Computed values

Task: estimate the r2SCAN+rVV10 result for wurtzite AlN doped with 33.3% La on the cation sites (film orientation (0001), -1% biaxial strain, Al32La16N48 simulation cell, one quasi-random structure).
Answer: mean BEC of Al perpendicular to c 2.64 e, mean Born dynamical charge of Al along [0001] or [001] (c axis) 2.76 e, mean BEC of La perpendicular to c 3.87 e, mean Born dynamical charge of La along [0001] or [001] (c axis) 3.94 e, mean BEC of N perpendicular to c -3.05 e and mean Born dynamical charge of N along [0001] or [001] (c axis) -3.15 e

Task: estimate the HSE06 on r2SCAN geometries result for an O atom (bonded to 4 In at 2.09 to 2.24 Å) in amorphous In-Ga mixed oxide with a molar In-to-Ga ratio of 3:1 (non-defective cell, melt-quench realization 4) (remark: such values missed their lab check; a learned potential made the glass).
Answer: C_Q (e²qQ/h) of ¹⁷O 1.82 MHz

Q: What does spin-polarized r2SCAN+rVV10 on geometries relaxed without spin give for a short-circuited metal-insulator-metal stack of hexagonal wurtzite AlN(0001) with VO2-terminated SrVO3(001) on both sides (8 cation layers thick, cubic perovskite SrVO3 strained to match the film, single domain with abrupt interfaces) (remark: the same calculation in r2SCAN+rVV10 missed its lab check; an electrode reconstructed; sensitive to spin; includes any change in the interface's bonding)?
A: The electron barrier change ΔΦ_n upon polarization switching (away from the electrode minus toward it) is 1.59 eV.

Task: estimate the r2SCAN on r2SCAN+rVV10 geometries result for a surface O atom (bonded to Ga and In; level with the surface's top heavy atom; one of 2 alike) of pristine surface of amorphous InGaZnO4 (remark: one small patch, and a learned potential made the glass).
Answer: ground-state QTAIM charge of O -1.15 e, Bader atomic charge q(O) in the core-hole final state, hole charge counted -0.70 e and full span of initial-state O 1s XPS shifts within the set of like atoms (highest − lowest) 0.08 eV

Task: estimate the rev-vdW-DF2//r2SCAN+rVV10 result for the reaction Hf* + 4 F* + 3 CH4(g) → Hf vacancy + HfF(CH3)3(g) + 3 HF(g) at a top Hf atom (originally bonded to 6 F) on amorphous form of HfOF2 (in-plane supercell area: 1.39 nm2) (remark: r2SCAN+rVV10 missed its lab check on which materials etch; one site of one small amorphous model).
Answer: overall reaction energy per atom removed 9.31 eV

Task: estimate the r2SCAN+rVV10 result for a 5-layer stack of BN in Ab Bc Ca Bc Cb stacking (stacking notation starts at the bottom, capitals mark anions) (remark: not checked against measurements).
Answer: interlayer binding energy per interface 21.49 meV Å⁻², dipole potential step (upper vacuum relative to lower vacuum) 119.4 mV and 2D electric polarization along the upward surface normal 1.057 pC/m

Task: estimate the r2SCAN+rVV10 result for interstitial Co in ZnTe (space group F-43m) (remark: a lower state may be missing).
Answer: number of singly occupied orbitals in the +1 charge state 2, number of singly occupied orbitals in the 0 charge state 1, number of singly occupied orbitals in the -2 charge state 1, local magnetic moment on the Co atom in charge state +1, within its PAW sphere 1.89 μB, local magnetic moment on the Co atom in charge state 0, within its PAW sphere 1.18 μB and local magnetic moment on the Co atom in charge state -2, within its PAW sphere 0.90 μB

Q: What does r2SCAN+rVV10 give for polar Pca2₁ Hf0.5Zr0.5O2 with cation-site fractions of 12.5% Lu and 12.5% Ta (fully relaxed, single Hf12Zr12Lu4Ta4O64 SQS) (remark: not checked against measurements)?
A: The unit-cell dimension a is 5.250 angstrom, the b lattice parameter is 5.042 angstrom and the c-axis length is 5.069 angstrom.